{"compound": "ordered GaSb0.875As0.125", "space_group": "F-43m", "method": "a learned potential, harmonic, on a structure that the potential relaxed and DFT didn't", "lowest optical phonon at Γ (negative if imaginary) by a learned potential [cm⁻¹]": 45, "highest phonon at Γ without the LO shift by a learned potential [cm⁻¹]": 236, "lowest phonon among the waves that double the cell (negative if imaginary) by a learned potential [cm⁻¹]": 40, "most imaginary phonon (negative, or 0 if there is none) by a learned potential [cm⁻¹]": 0, "top of the phonon spectrum by a learned potential [cm⁻¹]": 245, "mean phonon frequency by a learned potential [cm⁻¹]": 152}
{"compound": "BC4CuN4", "space_group": "P-43m", "method": "DFT-r2SCAN", "depth of absorption at 30.4 nm by TDDFT [nm]": 27.4, "depth of absorption at 58.4 nm by TDDFT [nm]": 17.4, "reflectance at 30.4 nm by TDDFT [%]": 0.36, "reflectance at 58.4 nm by TDDFT [%]": 4.5}
{"compound": "Al4As4CdSe", "space_group": "R3m", "method": "DFT-r2SCAN", "lattice thermal conductivity in its best direction at 300 K by the Boltzmann equation in r2SCAN [W/(m K)]": 21.05}
{"compound": "rhombohedral perovskite AlBiO3", "method": "r²SCAN0", "static dielectric constant": 36.8, "lab value": "static permittivity 94.2 (rhombohedral, ceramic, 298 K)"}
{"compound": "monoclinic AlNbO4", "space_group": "C2/m", "method": "r²SCAN, at 300 K with vibrations", "volume at 300 K with vibrations by r2SCAN [Å³ per atom]": 11.85}
{"compound": "CaMoNaO6Y", "space_group": "P21", "system": "non-spin-polarized", "method": "DFT-r2SCAN", "formation energy [eV/atom]": -2.87}
{"compound": "In4LaNi", "space_group": "Cmcm", "method": "DFT-r2SCAN", "density [g/cm³]": 7.91, "energy above competing phases [meV/atom]": -21, "cohesive energy [eV/atom]": 3.52, "states at Fermi level [per eV per atom]": 0.37}
{"compound": "epsilon-NTi2", "method": "DFT-PBEsol", "phonon-limited resistivity at 300 K along the best direction [μΩ cm]": 11.84, "ratio of the highest to the lowest resistivity by direction": 2.64, "phonon-limited resistivity at 77 K by Ziman's formula [μΩ cm]": 1.31, "rise of the phonon-limited resistivity with temperature at 300 K [% per K]": 0.450, "Drude lifetime of the electrons at 300 K [fs]": 15.7, "plasma energy in PBEsol [eV]": 3.92}
{"compound": "AgMgInTe3", "space_group": "Cm", "method": "HSE06 with spin-orbit coupling where it matters, at 300 K", "density-of-states mass of the holes in HSE06 [mₑ]": 0.57}
{"compound": "BO3Y", "space_group": "Cmcm", "method": "DFT-r2SCAN", "density [g/cm³]": 4.50, "energy above competing phases [meV/atom]": -80, "cohesive energy [eV/atom]": 7.11}
{"compound": "NSc2(0001)", "space_group": "R-3m", "method": "r²SCAN+rVV10", "surface energy [J/m2]": 1.63}
{"compound": "OTlZr3", "space_group": "Cmcm", "method": "DFT-PBEsol", "phonon-limited resistivity at 300 K along the best direction [μΩ cm]": 29.69, "ratio of the highest to the lowest resistivity by direction": 3.35, "phonon-limited resistivity at 77 K by Ziman's formula [μΩ cm]": 8.85, "rise of the phonon-limited resistivity with temperature at 300 K [% per K]": 0.368, "Drude lifetime of the electrons at 300 K [fs]": 9.5, "plasma energy in PBEsol [eV]": 3.04}
{"compound": "chalcopyrite CuGaTe2", "method": "DD-r²SCANH with spin-orbit coupling", "theoretical band gap [eV]": 0.99, "lab value": "band gap 1.23 eV (chalcopyrite)"}
{"compound": "Ag2GeMgSe4", "space_group": "I-4", "method": "DFT-r2SCAN", "lattice thermal conductivity along a at 300 K by the Boltzmann equation in r2SCAN [W/(m K)]": 0.54, "lattice thermal conductivity along b at 300 K by the Boltzmann equation in r2SCAN [W/(m K)]": 0.54, "lattice thermal conductivity along c at 300 K by the Boltzmann equation in r2SCAN [W/(m K)]": 0.46, "free path beyond which half of the heat is carried at 300 K by the Boltzmann equation in r2SCAN [nm]": 6.5, "mean lattice thermal conductivity with one isotope of each element at 300 K by the Boltzmann equation in r2SCAN [W/(m K)]": 0.52, "share of the heat-carrying phonons' scattering that is by four-phonon collisions at 300 K by the Boltzmann equation in r2SCAN [%]": 32.2}
{"compound": "Ba3NbAs3O", "space_group": "Pnma", "method": "DFT-r2SCAN", "lattice thermal conductivity in its best direction at 300 K by the Boltzmann equation in r2SCAN [W/(m K)]": 2.49}
{"compound": "N4SiSnZn2", "space_group": "Pc", "system": "temperature: 300", "method": "Boltzmann equation in r²SCAN", "mean lattice thermal conductivity at 300 K by the Boltzmann equation in r2SCAN [W/(m K)]": 34.62, "lattice thermal conductivity in its worst direction at 300 K by the Boltzmann equation in r2SCAN [W/(m K)]": 32.97, "ratio of the best direction's lattice thermal conductivity to the worst's at 300 K by the Boltzmann equation in r2SCAN": 1.12, "mean width of the phonons, as a share of their frequency, in r2SCAN at 300 K [%]": 0.8, "share of the lattice thermal conductivity that is tunnelling between modes in r2SCAN at 300 K [%]": 0.42}
{"compound": "chalcopyrite As2CdSi", "method": "DFT-r2SCAN", "density [g/cm³]": 5.04, "energy above competing phases [meV/atom]": -48, "cohesive energy [eV/atom]": 3.07, "lab value": "density 5.12 g/cm³ (chalcopyrite, 298 K, X-ray)"}
{"compound": "Sc4GaTe", "space_group": "Pnma", "method": "DFT-r2SCAN", "formation energy [eV/atom]": -0.73}
{"compound": "La3LiMnO7(001)", "space_group": "P21/m", "method": "DFT-r2SCAN", "ionization energy [eV]": 4.47}
{"compound": "CrB-type BV", "method": "DFT-r2SCAN", "spin polarisation of the current, negative for the minority spin [%]": 0.00, "lowest plasma frequency of any direction [eV]": 3.51, "highest plasma frequency of any direction [eV]": 4.44, "resistivity times mean free path [10⁻¹⁶ Ω m²]": 13.5, "resistivity times mean free path, along the best axis [10⁻¹⁶ Ω m²]": 11.9, "resistivity times mean free path, along the worst axis [10⁻¹⁶ Ω m²]": 17.9}
{"compound": "La6MnS14Sn2", "space_group": "P3", "method": "DFT-r2SCAN", "formation energy [eV/atom]": -1.90}
{"compound": "BTa", "space_group": "Cmcm", "method": "DFT-r2SCAN", "formation energy [eV/atom]": -0.88}
{"compound": "ordered Mg0.5Zn0.5Se", "space_group": "Pmn21", "method": "r²SCAN+rVV10", "lattice thermal conductivity in its best direction at 300 K by the Boltzmann equation in r2SCAN [W/(m K)]": 13.89}
{"compound": "Cs3SCl", "space_group": "Pnma", "method": "DFT-r2SCAN", "density [g/cm³]": 3.62, "energy above competing phases [meV/atom]": 31, "cohesive energy [eV/atom]": 2.87}